First-principles data

We ran optB88-vdW//r2SCAN+rVV10 on the reaction MoCl5 → MoCl5* (between the inhibitors) at a full inhibitor layer of butanethiol (bound by BuSH → C4H9S* + ½ H2; 5.9 per nm²) on Mo(110) (clean surface) (1.54 nm² of surface per supercell) (remark: not checked against measurements; the adsorbed precursor is ionized, so this holds only at about one per cell; the inhibitors move aside, over an unknown barrier; the top may be a constrained point on the way into the layer) and found that its barrier height measured from the adsorbed state is 3.04 eV.
We ran PBE0-D3(BJ)//ωB97X-D3(BJ) on the reaction TiOBr(g) + e⁻ → TiO⁻(g) + Br(g) (remark: not checked against measurements) and found that its E_th (thermochemical, 0 K) is 2.89 eV.
We ran r2SCAN+rVV10 on the etch step *InF4 + *O + HF(g) + HF(g) → *InF4-F + *O-H + HF(g) (HF splitting its H-F bond over InF4 and O, with a second HF as the proton's relay) on fluorinated (111) facet of bixbyite In2O3 carrying 10.1 F per square nanometre (periodic surface cell, 1.78 nm² in area) (remark: not checked against measurements; a barrierless path may exist; a higher saddle may lie on the way; the saddle covers only a later part of the step; the saddle covers only part of the step; the saddle may be that of another motion; the surface has many forms, and lower ones may exist) and found that its energy barrier of the back reaction from the adsorbed products is 0.24 eV.
We ran r2SCAN+rVV10 on a ferroelectric orthorhombic (Pca2_1) ZrO2 (001) film sandwiched between short-circuited SrO-terminated SrVO3(001) electrodes (8 cation planes thick, cubic perovskite SrVO3 strained to fit the film, abrupt single-domain model, polarization counted from cubic fluorite, planes counted from the interface that the polarization points away from) (remark: not checked against measurements; the electrode is strained by up to 6.3%) and found that its DOS at the Fermi level in cation layer 7 is 0.00027 per eV per cation and its DOS at the Fermi level in cation layer 8 is 0.0080 per eV per cation.
When AlH(CH3)2* → AlH(CH3)* + CH3* on Al-terminated Al3Ta(110) is calculated with RPBE//rev-vdW-DF2, the activation energy (E_a) relative to the adsorbed reactant state is 0.49 eV and the transition-state energy relative to the gas-phase reactant is -0.52 eV.
We ran r2SCAN on chlorine atom replacing rhodium at the Σ3 [1-10](111) symmetric tilt grain boundary in RhAl of CsCl type (replacing the least crowded rhodium atom, one solute atom for every 0.61 nm²) (remark: not checked against measurements) and found that its energy change on moving the solute from a substitutional site in bulk RhAl to the segregation site is -1.57 eV.
We ran LDA on wurtzite Al0.67Sc0.33N with Zn on 8.33% of the cation sites and O on 8.33% of the anion sites (stress-free, one quasi-random Al28Sc16Zn4N44O4 cell, single domain) (remark: not checked against measurements) and found that its stiffness matrix element C11 is 299 GPa, its stiffness matrix element C12 is 165 GPa, its stiffness matrix element C13 is 136 GPa, its stiffness matrix element C33 is 171 GPa and its stiffness matrix element C44 is 100 GPa.
When a single vacancy in Ge (germanium) (at the measured lattice, charge -3, spin 1/2, about C1 symmetry, nucleus: Ge with 3 Ge at 2.49 to 2.54 Å, 3.19 Å from the atom with the most spin) is calculated with r2SCAN on HSE06 geometries (remark: probably depends on the cell's size; sensitive to the k-mesh; the isotropic part lacks core polarization), the a_iso(⁷³Ge) is -127 MHz and the anisotropic ⁷³Ge hyperfine coupling constant b (A∥ = a + 2b) is -4.55 MHz.